DFT results

compound, symmetry, case, functional, remark, mean electron mass [m_e]
magnesium tin nitride (MgSnN2), Pna21, -, "HSE06 with spin-orbit coupling where it matters, over all directions", -, 0.21
BaGaAlO4, C2, -, r2SCAN, -, 0.44
Ga2GeTe, I-42d, -, "r2SCAN, without spin-orbit coupling, over all directions", -, 0.05
orthorhombic perovskite calcium hafnate, -, -, "r2SCAN, without spin-orbit coupling, over all directions", -, 0.95
In4Se3, Pnnm, -, "HSE06 with spin-orbit coupling where it matters, over all directions", -, 0.16
InGeTe, R-3m, -, "HSE06 with spin-orbit coupling where it matters, over all directions", -, 0.06
Ba2PrAlSe5, Cmc21, carriers: both, HSE06 with spin-orbit coupling where it matters, without spin-orbit coupling, 0.47
Ag2SiTe2Se, Cmc21, -, "HSE06 with spin-orbit coupling where it matters, over all directions", -, 0.16
TlAlTe2, I4/mcm, -, "HSE06 with spin-orbit coupling where it matters, over all directions", -, 0.43
Ag2SiTe2S, Cmc21, -, r2SCAN+rVV10, -, 0.21
ZnAu2SnS4, I-42m, -, "HSE06 with spin-orbit coupling where it matters, over all directions", -, 0.10
strontium azide (Sr(N3)2), Fddd, -, r2SCAN, -, 0.87
Lu3Sb5O12, I-43m, -, "r2SCAN, without spin-orbit coupling, over all directions", -, 2.91
InGeSe, R-3m, carriers: electrons, "HSE06 with spin-orbit coupling where it matters, over all directions", -, 0.08
Hg3SbI2Cl, Pm, -, "r2SCAN+rVV10, without spin-orbit coupling", -, 0.15
K2Nb3Cl9, C2/m, -, r2SCAN, -, 31.79